Interstitial H next to interstitial H in 4H-SiC (space group P63mc) (net spin 1 μB at charge -1 and 0 μB at charge -2) was studied in r2SCAN + one-dimensional multiphonon theory with HSE06 coupling (remark: one charge is never the lowest (negative U); the pair isn't bound at some charges; such values missed their lab check badly, and real capture can be far faster), where its electron trapping cross-section at 300 K, direct multiphonon mechanism, trap charge -1 before capture equals 1.9e-18 cm².
Within r2SCAN-D4/SMD//B3LYP-D4, the aqueous cleavage of the Si-Si bond of Si(SiH3)(CH3)(OH)-SiH3 (a cluster model of silicon with carbon) by HF (3 further explicit waters, etchant at 1 mol/L, associative path) (remark: this method missed its lab check) is found to have a Gibbs energy change ΔG for forming the prereaction complex from the separated reactants at 25 °C of 16.0 kJ mol⁻¹, a ΔG(separated reactants → TS1) for Si-F formation with 2 H transfers at 25 °C of 69.7 kJ mol⁻¹, a ΔG(separated reactants → intermediate adduct) at 25 °C of 65.0 kJ mol⁻¹, a G_rel of TS2 (Si–Si scission + 2 H transfers, 25 °C, zero at isolated reactants) of 87.3 kJ mol⁻¹ and a Gibbs free energy of the product complex relative to the separated reactants at 25 °C of -93.4 kJ mol⁻¹.
Within r2SCAN+rVV10, the reaction P-O + H2 → P-H + H-O of one molecule with one P-O bond in borophosphosilicate glass (BPSG) with 3 B and 2 P atoms per 14 Si atoms (Si₂₈B₆P₄O₇₅ cell) (at one 1.57 Å bond picked for a low product, with the attacked P bonded to 4 O, and the leaving O to 1 P and 1 Si at an angle of 163° to the bond, before the molecule comes) (remark: the glass is a bond-switching model) is found to have a q_Bader(attacked P) of 3.77 e and a net Bader charge on the departing O of -1.61 e.
the gas-phase reaction Nb(NEtMe)5 + NH3 → Nb(NH2)(NEtMe)4 + HNEtMe was studied in transition-state theory on PBE0-D3(BJ) (remark: not checked against measurements; the barrier from the reactants' complex may be much higher), where its log10 of the pseudo-first-order rate constant in s⁻¹ at 100 Pa of co-reactant and 200 °C equals -2.0, its log10 of the pseudo-first-order rate constant in s⁻¹ at 100 Pa of co-reactant and 300 °C equals -1.3 and its log10 of the pseudo-first-order rate constant in s⁻¹ at 100 Pa of co-reactant and 400 °C equals -0.8.